Simulation summary

| formula | system | theory | remark | weakening of adsorption relative to the clean surface (positive if weaker) [eV] |
|---|---|---|---|---|
| Mo(CO)6 adsorbed on Mo(321) already carrying 10.8 O adatoms per square nanometre | surface cell area 1.67 nm² | rev-vdW-DF2 | this method missed its lab check on clean surfaces; an adsorbed state may be short-lived; it binds differently on the clean surface | 4.87 |